Calculated properties

- SrBa3Sb2O9 (space group P-1, no. 2), H in an interstitial position: r2SCAN with HSE06 band edges unpaired electron count at charge +1 0.00, unpaired electron count at charge 0 1, unpaired electron count at charge -1 0.00
- barium strontium fluoride BaSr3F8 (space group Pm-3m, no. 221), vacancy on the Ba sublattice: r2SCAN with HSE06 band edges (remark: further charges may be stable) unpaired electron count at charge -1 1, unpaired electron count at charge -2 0.00
- β-ZnP2 (space group P21/c), S on P's site, site 4e at 0.38 0.57 0.72: r2SCAN with HSE06 band edges unpaired electron count at charge +1 0.00, unpaired electron count at charge 0 1, unpaired electron count at charge -1 0.00
- Mg2NF (space group I41/amd), S on F's site: r2SCAN with HSE06 band edges (remark: further charges may be stable) unpaired electron count at charge 0 1, unpaired electron count at charge -1 0.00